First-principles data

Nb5V3C3N5 (P3m1), O at the N position (site 3 of 5), x_O = 5%
functional: r2SCAN
a: 2.921 angstrom
unit cell dimension c: 22.25 angstrom
average of the 6 shortest interatomic distances from the doping site: 2.211 angstrom
relative change in volume per atom: 0.061 %

CdHgSSe (P3m1), neutral Se vacancy (site 2 of 3), 36-atom cell
functional: r2SCAN
average outward displacement of the defect's nearest neighbors: -0.401 angstrom
largest displacement of a host atom: 0.704 angstrom

PtNi3(10-10) surface (R-3m), 5.3 Å thick film
functional: HSE06
remark: doubtful: it includes the strain energy of another functional's geometry
surface energy γ: 1.80 J/m2

SnGe5SSe5 (Pm), neutral Ge on the Se site (site 3 of 5), 24-atom cell, chemical potentials of the pure elements
functional: PET-OMat-S (machine-learned potential)
defect formation energy: 1.58 eV

Ge5Si2 (Cm), As at the Si position (site 3 of 4), 1/12 substitution
functional: optB86b-vdW
remark: doubtful: it includes the strain energy of another functional's geometry
substitutional energy: 0.60 eV

SrAg6As2 (P4/mmm), Zn at the Ag position (site 1 of 3), 1/24 substitution
functional: WC
remark: doubtful: it includes the strain energy of another functional's geometry
substitutional energy: -0.19 eV

RbAg3Se2 (C2/m), neutral Ag on the Rb site, 36 atoms per supercell
functional: HSE06
calculated largest spacing between adjacent energy levels near the Fermi level: 0.641 eV
calculated energy gap between occupied and unoccupied states: 0.641 eV

BaRh2GeP (I4mm)
functional: PET-OMat-S (machine-learned potential)
cell volume per atom: 21.3 Å³/atom

Cd2GeSe4 (I-42m), (101) surface, 10.5 Å film
functional: r2SCAN
electron affinity χ: 4.06 eV

MgZn2S2Se (Cm), In at the Mg position, 1/6 substitution
functional: HSE06
calculated largest spacing between adjacent energy levels near the Fermi level: 2.192 eV
calculated energy gap between occupied and unoccupied states: 0.000 eV

Zr2FeSi2 (P4/mbm), (100) surface, 6.1 Å film
functional: r2SCAN
surface energy γ: 2.22 J/m2

aluminum oxychloride, neutral Al vacancy in a sheet, 24 atoms per supercell
functional: LDA
remark: doubtful
cell spin magnetic moment: 2.987 Bohr magnetons

Ti3In2, (10-11) film, about 8 Å thick ({411} on the underlying cubic axes), with Cd for the outermost In
functional: PBEsol+SOC
magnetization M: 0.43 μB per atom

MgAgF4(001) surface (P21/c), 13.5 Å thick film
functional: r2SCAN
calculated energy band gap: 0.00 eV

HfZr2N (Immm), neutral O interstitial, 36 atoms per supercell
functional: r2SCAN
D(E) averaged from about 0.4 eV below to about 0.4 eV above E_F: 0.503 states/eV per atom

Rh4PtAl5(110) surface (P4/mmm), 4.2 Å thick film
functional: WC
remark: doubtful: it includes the strain energy of another functional's geometry
surface energy γ: 2.16 J/m2